We ran DFT-r2SCAN on a neutral Li-site vacancy in double perovskite MoLa2LiO6 (40 atoms per supercell, pure elements as reference) and found that its defect formation energy is 2.73 eV.
When a free-standing 2D crystal of WTaS3Te (Cm, no. 8) (layer count 2) is calculated with optB88-vdW (remark: doubtful), the electron work function is 5.73 eV.
We ran DFT-HSE06 on the neutral N interstitial in Zr4C3P (R-3m, no. 166) (32 atoms per supercell, pure elements as reference) (remark: doubtful: it includes the strain energy of another functional's geometry) and found that its defect formation energy is 1.94 eV.
When KAlSTe (I212121) is calculated with DFT-HSE06, the B_0 is 26 GPa.
When Y2ZnSnN4 (Pm) is calculated with DFT-PBEsol, the length of lattice vector a is 4.718 angstrom, the lattice parameter b is 3.732 angstrom, the lattice parameter c is 7.051 angstrom, the theoretical density is 5.590 g/cm3, the mean nearest-neighbor separation is 2.132 angstrom and the mean nearest-neighbour (NN) distance of tin for a coordination number of 5 is 2.210 angstrom.
When a neutral S vacancy (site 2 of 4) in Hf2TaS4Se2 (P3m1) (36-atom cell) is calculated with DFT-r2SCAN (remark: doubtful: the average over energy may be far from the value at the Fermi level itself, and can even change the other way), the mean density of states in a window of roughly ±0.4 eV centred on E_F is 0.208 states/eV per atom.
We ran OFR2 on LuYLa2O6 (R3, no. 146) and found that its direction-averaged hole mass m_h (harmonic mean) is 1.610 m₀ and its LaLuO3–LaYO3 mixing energy (R-3 endmembers as reference) is 0.264 meV atom⁻¹.
When neutral Sb on the In site (site 5 of 6) in In6P4AsSb (P3m1, no. 156) (cell size N_atoms = 36) is calculated with rSCAN, the highest spin magnetic moment among all atomic sites is 0.000 μB.